Simulation summary

Task: estimate the r²SCAN result for interstitial F at the core of the 90° Shockley partial dislocation with C core atoms in SiC (silicon carbide) (F-43m, cubic) (Burgers vector 1/6⟨112⟩, line along ⟨110⟩, glide plane (111), core structure: glide set, with the double-period reconstruction, one defect per 12.3 Å of line).
Answer: shortest bond length of F at the dislocation core in the 0 charge state 1.61 Å, Loewdin partial charge of the fluorine atom at the dislocation core, for overall defect charge 0 -0.44 e, Hirshfeld moment on the F atom at the dislocation core (q = 0) 0.05 μB, distance r from the core center, most stable site, charge state 0 0.8 Å and Voronoi excess volume, before segregation, of its most favourable core site at charge 0 0.7 %